Simulation summary

r²SCAN+rVV10 predicts that the Pb3SnTe4(1 1 1) surface [P4/mmm, #123] (top layer half a layer of SnTe, then PbTe) has a direction-averaged surface stress (tensile positive) of 0.0 N/m.
HSE gives the Ni2Mn3O8(3 1 -1) surface [C2/m, #12] (top layer O, then MnO2, from the bulk band edges) an ionization potential (IP) of 7.53 eV.
HSE predicts that the (11-20) surface of RbSbF6 [R-3] (ending in F over F and F, from the bulk band edges) has an E_vac − E_CBM of 3.79 eV.
r²SCAN+rVV10 gives the ordered Mg0.5Cd0.5Te(0 0 1) surface [P-4m2, #115] (top layer half a layer of Cd, then Te) a shift of the outer Cd atoms toward the vacuum, relative to the slab midplane of -1.52 Å.